Calculated properties

SnS₂ (space group R3̄m, No. 166)
functional: r²SCAN+rVV10
shortest Sn–S distance: 2.57 Å

In2Te3 (space group Imm2)
functional: r²SCAN+rVV10
average self-force constant of In: 113 N/m
average self-force constant of Te: 93 N/m